* bare rutile SnO2(110), ligand transfer O* + CF4 → O-CF3* + F*, which hands F to a top Sn atom (originally bonded to 5 O), 1.29 nm² cell: r2SCAN+rVV10 (remark: not checked against measurements; sensitive to the slab's thickness) E_ads before reaction (negative = bound) -0.47 eV, E(product) − E(separated reactants) -2.07 eV
* otherwise H-covered 3C-SiC(001)-2×1, reaction SiH2Cl2(g) → SiH2Cl* + Cl* (dissociative adsorption) at the two atoms of one dimer (bare Si and bare Si), in-plane supercell area 1.52 nm²: r2SCAN+rVV10 (remark: not checked against measurements) E_ads before reaction (negative = bound) -0.53 eV, energy of the product relative to the separated reactants -2.97 eV
* bare anatase TiO₂(101), reaction SiH2Cl2 → SiH2Cl* + Cl* (dissociative adsorption), A_cell = 1.16 nm²: HSE06-D3(BJ)//r2SCAN+rVV10 (remark: not checked against measurements) adsorption energy E_ads of the reactant (negative = exothermic) -0.85 eV, ΔE_rxn relative to the separated reactants, best site found -1.69 eV
* hydroxylated α-cristobalite SiO₂(101) (single silanols, 4.9 OH/nm²), reaction O-GaEt2* + H → O-GaEt(CH2CH2)* + H2 (hydrogen abstraction by a radical; following O-H* + GaEt3 → O-GaEt2* + C2H6; the grafted Ga is bonded to one O and one OH of the surface), A_cell = 1.63 nm²: rev-vdW-DF2//r2SCAN+rVV10 (remark: not checked against measurements; no other adsorption site was searched) adsorption energy E_ads of the reactant (negative = exothermic) -0.02 eV
* hydroxylated wurtzite ZnO(0001), with 5.6 bridging OH per nm², reaction O-SnI3* + H2O → O-SnI2(OH)* + HI (co-reactant's ligand exchange; following O-H* + SnI4 → O-SnI3* + HI; the grafted Sn is bonded to two O of the surface; one surface proton has also moved), 1.08 nm² cell: rev-vdW-DF2//r2SCAN+rVV10 (remark: not checked against measurements; the polar slab has an unscreened field) E_ads before reaction (negative = bound) -1.21 eV, reaction energy from separated reactants to separated products, best site found 0.94 eV
* H-terminated Ge(001)-(2×1), reaction Ga(CH3)3(g) + H* → Ga(CH3)2* + CH4(g) (exchange with a surface group; the two bonds swap partners) at a surface Ge atom, in-plane supercell area 2.56 nm²: HSE06-D3(BJ)//r2SCAN+rVV10 (remark: not checked against measurements) E_ads before reaction (negative = bound) -0.58 eV, reaction energy ΔE, separated reactants → separated products -1.28 eV, energy change from separated reactants to products still adsorbed on the surface -1.47 eV, desorption energy of the volatile product 0.19 eV
* hydroxylated monoclinic HfO2(-111), with 2.3 terminal OH and 2.3 bridging OH per nm², reaction O-H* + GeBr4 → O-GeBr3* + HBr (first ligand exchange), 1.31 nm² cell: RPBE//r2SCAN+rVV10 (remark: not checked against measurements; other bonds change too) adsorption energy E_ads of the reactant (negative = exothermic) 0.48 eV, overall reaction energy ΔE (isolated reactants → isolated products) 0.60 eV, relative energy of the adsorbed product state before desorption (separated reactants = 0) 0.75 eV, energy of desorption of the volatile reaction product -0.15 eV
* pristine AlN(112̄0), reaction Ga(C2H5)3(g) → Ga(C2H5)2* + C2H5* (dissociative adsorption; Ga(C2H5)2 goes to the N atom and C2H5 to the Al atom) at two bonded surface atoms (bare Al and bare N), A_cell = 1.07 nm²: HSE06-D3(BJ)//r2SCAN+rVV10 (remark: not checked against measurements) adsorption energy E_ads of the reactant (negative = exothermic) -3.01 eV, energy of reaction from isolated reactants to product -2.58 eV
* H-covered Si(111) with one adatom bound to each topmost Si, etch step (*Si)SiI3 + HI(g) → *SiH + SiI4(g) (HI breaking the last Si-Si back bond; once the site has reacted with 2 HI), A_cell = 1.15 nm²: rev-vdW-DF2//r2SCAN+rVV10 (remark: not checked against measurements) adsorption energy E_ads before reaction (negative = exothermic) -0.28 eV, ΔE_rxn (separated reactants → separated products, best site found) -1.01 eV
* clean (110) surface of GaAs, reaction PH2C(CH3)3(g) → PHC(CH3)3* + H* (dissociative adsorption; PHC(CH3)3 goes to the Ga atom and H to the As atom) at two bonded surface atoms (bare Ga and bare As), in-plane supercell area 1.35 nm²: rev-vdW-DF2//r2SCAN+rVV10 (remark: not checked against measurements) E_ads before reaction (negative = bound) -1.01 eV, energy of the product relative to the separated reactants -0.47 eV
* adsorbate-free Si(001)-(2×1), reaction AsH3(g) → AsH2* + H* (dissociative adsorption; AsH2 goes to the As atom and H to the Si atom) at the two atoms of one dimer (bare Si and bare As), in-plane supercell area 2.36 nm²: HSE06-D3(BJ)//r2SCAN+rVV10 (remark: not checked against measurements; its electronic state is in doubt; the adsorbed state is at another site) E_ads before reaction (negative = bound) -1.22 eV
* H-terminated Ge(001)-(2×1), reaction GeH3SiH3(g) + H* → GeH3* + SiH4(g) (exchange with a surface group; the two bonds swap partners) at a surface Sn atom next to Ge, in-plane supercell area 2.56 nm²: ωB97M-V//r2SCAN+rVV10 (remark: not checked against measurements) E_ads before reaction (negative = bound) -0.47 eV, reaction energy from separated reactants to separated products, best site found -0.54 eV